{"formula": "GdInO3", "sg": "P63cm", "case": "Hf substituting for Gd (site 2 of 2), 1 in 6", "xc": "MS0", "remark": "doubtful", "net spin moment of the cell [μB]": 34.65, "largest spin moment on one atom [μB]": 6.822}
{"formula": "tetragonal MgTaRh2 intermetallic", "sg": "P4/mmm", "xc": "r2SCAN meta-GGA", "remark": "doubtful: it includes the strain energy of another functional's geometry", "formation energy [eV per atom]": -0.58}
{"formula": "orthorhombic ordered Sn0.5Si1.5GeC(110)", "sg": "Fmm2", "case": "4.9 Å film", "xc": "HSE06 hybrid DFT", "ionization energy [eV]": 5.02}
{"formula": "tetragonal HfNbMn2 intermetallic", "sg": "P4/mmm", "xc": "r2SCAN+rVV10", "density of states within about 0.4 eV of the Fermi level [states/eV per atom]": 0.724, "spin polarisation near the Fermi level [%]": -51.63, "largest spin moment on one atom [μB]": 0.603}
{"formula": "Ca2RhIn8", "sg": "P4/mmm", "case": "neutral In vacancy (site 1 of 3), 33-atom cell", "xc": "GGA-PBEsol", "density of states within about 0.4 eV of the Fermi level [states/eV per atom]": 0.433}
{"formula": "monoclinic La4Co2ZnCd2 intermetallic", "sg": "Pm", "xc": "MACE-MPA-0 (machine-learned potential)", "formation energy [eV per atom]": -0.26}
{"formula": "hexagonal strontium aluminum antimonide (Sr6AlSb2)", "sg": "P-62m", "xc": "GGA-PBEsol", "volume [Å³ per atom]": 36.3}
{"formula": "monoclinic Sc3NiZn2 intermetallic", "sg": "P2/m", "xc": "GGA-PBEsol", "theoretical band gap [eV]": 0.00}
{"formula": "cubic lithium calcium cobalt hydride (LiCaCoH6)", "sg": "F-43m", "xc": "GGA-PBEsol", "formation energy [eV per atom]": -0.49}
{"formula": "Al2PAs", "sg": "P-4m2", "case": "Ge substituting for As, 1 in 8", "xc": "r2SCAN meta-GGA", "lattice constant a [Å]": 3.924, "lattice constant c [Å]": 11.28, "mean distance from the doped site to its 4 nearest neighbours [Å]": 2.470, "change in volume per atom [%]": 0.315}
{"formula": "SrFeO2Cl", "sg": "C2/m", "case": "(100) surface, 9.5 Å film", "xc": "r2SCAN meta-GGA", "remark": "not the ground state", "largest spin moment on one atom [μB]": 3.919}
{"formula": "orthorhombic Fe2Pt3Ni3 intermetallic", "sg": "F222", "xc": "r2SCAN meta-GGA", "lattice constant a [Å]": 7.569, "lattice constant b [Å]": 7.569, "lattice constant c [Å]": 14.44}
{"formula": "Bi3TaO7", "sg": "C2221", "case": "W substituting for Ta, 1 in 4", "xc": "r2SCAN+D3(BJ)", "theoretical widest gap near the Fermi level [eV]": 1.902, "theoretical gap between filled and empty levels [eV]": 0.432}
{"formula": "tetragonal Y3AgZn2 intermetallic", "sg": "P4/mmm", "case": "(110) slab, 10.0 Å film", "xc": "GGA-PBEsol", "theoretical band gap [eV]": 0.00}
{"formula": "monoclinic strontium hafnium lead oxide (Sr2HfPbO6)", "sg": "P21/c", "xc": "vdW-DF-C09", "remark": "doubtful: it includes the strain energy of another functional's geometry", "formation energy [eV per atom]": -2.82}
{"formula": "monoclinic ordered LaHf0.5Zr0.5Pt", "sg": "C2/c", "xc": "GGA-PBEsol", "density of states within about 0.4 eV of the Fermi level [states/eV per atom]": 0.873}